{"compound": "B-Nb₂O₅", "space_group": "C2/c", "system": "F_O, on the 8f site with 2 Nb neighbours at a mean 1.94 Å", "method": "r2SCAN meta-GGA", "nearest-neighbour distance d_NN of F (neighbour: Nb), charge 0 [Å]": 2.06, "magnitude of the F displacement from its lattice site for defect charge 0 [Å]": 0.09}
{"compound": "cluster of 6 Pt atoms on Cu(111)", "system": "lowest form found, unreacted with the surface", "method": "DFT (PBEsol)", "remark": "the same calculation in r2SCAN+rVV10 missed its lab check; a larger cell may hold a lower, longer shape; the program warned about an electronic state", "cluster binding energy per atom with respect to atoms in vacuum (> 0 if bound) [eV]": 5.71}